When Nb on Ga's site in CuAu-ordered GaAlAs2 (P-4m2) (an ordered alloy, with the pure elements as reservoirs) is calculated with rev-vdW-DF2 with HSE06 band edges (remark: not checked against measurements), the defect formation energy at mid-gap is 2.18 eV and the most stable charge state with the Fermi level at midgap is 0.00 e. When a copper substitutional on zinc (Cu_Zn) in MgZnO2 (Pmc21, No. 26) (chemically ordered alloy, elemental reservoirs (Δμi = 0 for all species)) is calculated with HSE06 hybrid DFT (remark: not checked against measurements), the defect formation energy at mid-gap is 2.32 eV, the most stable charge state with the Fermi level at midgap is 0.00 e, the charge-state +1 formation energy (EF at the VB maximum) is 1.70 eV, the charge-state 0 formation energy (EF at the VB maximum) is 2.32 eV and the charge-state -1 formation energy (EF at the VB maximum) is 5.71 eV. When argon in an interstitial position (Ar_i) in rutile MgF2 (P42/mnm, No. 136) (Δμi = 0 for all elements, relative to the elemental phases) is calculated with r2SCAN with HSE06 band edges (remark: a lower state may be missing; not checked against measurements), the defect formation energy at mid-gap is 4.92 eV and the most stable charge state with the Fermi level at midgap is 0.00 e. When nitrogen in an interstitial position (N_i) in paraguanajuatite (Bi2Se3) (Δμi = 0 for all elements, relative to the elemental phases) is calculated with r2SCAN+rVV10 with HSE06 band edges (remark: a lower state may be missing; not checked against measurements), the defect formation energy at mid-gap is 2.87 eV and the most stable charge state with the Fermi level at midgap is -1 e. We ran HSE06 hybrid DFT on a copper substitutional on silicon (Cu_Si) in ZrSiO4 (I41/amd, No. 141) (Δμi = 0 for all elements, relative to the elemental phases) (remark: not checked against measurements) and found that its defect formation energy at mid-gap is 8.27 eV, its most stable charge state with the Fermi level at midgap is -2 e, its charge-state +1 formation energy (EF at the VB maximum) is 10.47 eV, its charge-state 0 formation energy (EF at the VB maximum) is 10.97 eV, its charge-state -1 formation energy (EF at the VB maximum) is 12.13 eV and its charge-state -2 formation energy (EF at the VB maximum) is 14.73 eV. When palladium in an interstitial position (Pd_i) in In3AlAs4 (P-43m, No. 215) (chemically ordered alloy, elemental reservoirs (Δμi = 0 for all species)) is calculated with r2SCAN+rVV10 with HSE06 band edges (remark: a lower state may be missing; not checked against measurements), the defect formation energy at mid-gap is 0.82 eV and the most stable charge state with the Fermi level at midgap is 0.00 e. When an iodine substitutional on sulfur (I_S) in sphalerite (ZnS) (Δμi = 0 for all elements, relative to the elemental phases) is calculated with HSE06 hybrid DFT (remark: not checked against measurements), the defect formation energy at mid-gap is 1.46 eV, the most stable charge state with the Fermi level at midgap is 1 e and the charge-state +1 formation energy (EF at the VB maximum) is -0.22 eV. When nickel in an interstitial position (Ni_i) in Al8SbAs7 (F-43m, No. 216) (chemically ordered alloy, elemental reservoirs (Δμi = 0 for all species)) is calculated with r2SCAN with HSE06 band edges (remark: a lower state may be missing; not checked against measurements), the defect formation energy at mid-gap is 1.24 eV and the most stable charge state with the Fermi level at midgap is 0.00 e. When a potassium substitutional on aluminum (K_Al) in MgAl2O4 spinel (Fd-3m, No. 227) (Δμi = 0 for all elements, relative to the elemental phases) is calculated with r2SCAN with HSE06 band edges (remark: not converged with the cell's size; not checked against measurements), the defect formation energy at mid-gap is 8.34 eV and the most stable charge state with the Fermi level at midgap is -2 e. When interstitial Cu in galena (PbS) (Fm-3m) (with the pure elements as reservoirs) is calculated with rev-vdW-DF2 with HSE06 band edges (remark: a lower state may be missing; not checked against measurements), the defect formation energy at mid-gap is 1.02 eV and the most stable charge state with the Fermi level at midgap is 1 e. When a palladium substitutional on zinc (Pd_Zn) in MgZnSe2 (P-4m2, No. 115) (chemically ordered alloy, elemental reservoirs (Δμi = 0 for all species)) is calculated with r2SCAN+rVV10 with HSE06 band edges (remark: not checked against measurements), the defect formation energy at mid-gap is 2.59 eV and the most stable charge state with the Fermi level at midgap is 0.00 e. We ran rev-vdW-DF2 with HSE06 band edges on Ca on Ti's site in rhombohedral BaTiO3 (R3m) (with the pure elements as reservoirs) (remark: not checked against measurements) and found that its defect formation energy at mid-gap is 3.16 eV and its most stable charge state with the Fermi level at midgap is -2 e. We ran HSE06 hybrid DFT on silicon in an interstitial position (Si_i) in orthorhombic Sb2Se3 (Pnma, No. 62) (Δμi = 0 for all elements, relative to the elemental phases) (remark: a lower state may be missing; not checked against measurements) and found that its defect formation energy at mid-gap is 0.07 eV, its most stable charge state with the Fermi level at midgap is 2 e, its charge-state +4 formation energy (EF at the VB maximum) is -2.27 eV, its charge-state +2 formation energy (EF at the VB maximum) is -1.38 eV and its charge-state 0 formation energy (EF at the VB maximum) is 1.41 eV. When a germanium substitutional on aluminum (Ge_Al) in Al4Sb3As (P-43m, No. 215) (chemically ordered alloy, elemental reservoirs (Δμi = 0 for all species)) is calculated with r2SCAN+rVV10 with HSE06 band edges (remark: not checked against measurements), the defect formation energy at mid-gap is 1.11 eV and the most stable charge state with the Fermi level at midgap is 1 e. We ran r2SCAN+rVV10 with HSE06 band edges on a platinum substitutional on zinc (Pt_Zn) in ZnTe (Δμi = 0 for all elements, relative to the elemental phases) (remark: not checked against measurements) and found that its defect formation energy at mid-gap is 1.98 eV and its most stable charge state with the Fermi level at midgap is -1 e. When a nickel substitutional on zinc (Ni_Zn) in MgZn3Se4 (P-43m, No. 215) (chemically ordered alloy, elemental reservoirs (Δμi = 0 for all species)) is calculated with r2SCAN with HSE06 band edges (remark: not checked against measurements), the defect formation energy at mid-gap is 1.52 eV and the most stable charge state with the Fermi level at midgap is 0.00 e.